With PBE+D3(BJ), we obtain for a sheet of HfSTe (two layers, turned 180°, Te over Te) an electronic density of states near the Fermi level (within about 0.2 eV) of 0.225 states/eV per atom and an adhesion energy between the two layers of 0.397 J m-2.
With rSCAN, we obtain for orthorhombic Ag₅CuIn₂ (Pmm2) (remark: doubtful: it includes the strain energy of another functional's geometry) an E_f of -0.01 eV per atom.
Calculations on orthorhombic FeCoPt₃PdNi₂ (Pmm2) (1 + 1 superlattice) with SevenNet-0 (machine-learned potential) yield a mean atomic volume of 13.4 Å^3/atom.
Calculations on ferroelectric LiNbO3 (R3c) with GGA-PBEsol yield a calculated E_g of 3.47 eV. In experiments on LiNbO3 (R3c), the optical gap is 3.8 eV (single crystal, approximate, absorption edge at 330 nm).
Calculations on Li4ZnFeO4 (P-3m1) (1 + 1 superlattice) with GGA-PBEsol (remark: doubtful) yield a net magnetic moment μ of 0.40 Bohr magnetons per atom.
With r²SCAN+D3(BJ), we obtain for rock-salt NaCl a m_h* (harmonic average over directions) of 1.295 m₀.
With GGA-PBEsol, we obtain for orthorhombic BaPbTi₂O₆ (Pmm2) (1 + 1 superlattice) a mean atomic volume of 12.6 Å^3/atom.
Calculations on CdZn3Se2Te2 (P3m1) with LDA (remark: doubtful) yield an elastic stiffness c44 of 17.44 GPa, a Hill-averaged Poisson ratio of 0.352, a speed of sound (longitudinal, polycrystalline) of 3.750 km s⁻¹, a v_t (polycrystal) of 1.790 km s⁻¹ and a Debye temperature Θ_D from the average sound velocity of 203.0 K.